DFT results

hydroxylated monoclinic ZrO2(-111), with 4.5 bridging OH per nm², surface Zr atom (bonded to 6 O, and to Cl of the adsorbate; 1.6 Å below the adsorbate-free surface's top heavy atom; one of 2 alike) beside the adsorbed product of the step O-H* + SiCl4 → O-SiCl3* + HCl, coverage 0.75 per nm² by HSE06 ΔSCF on r²SCAN+rVV10 geometries (remark: its lab check passed, but had no case like this; its calibration, in a metal, may not carry over; the product may have lower forms; less sure for a transition metal in a compound) → Zr 3d5/2 binding energy (referenced to the vacuum level of the adsorbate-free surface, calibrated to one measured line) 186.12 eV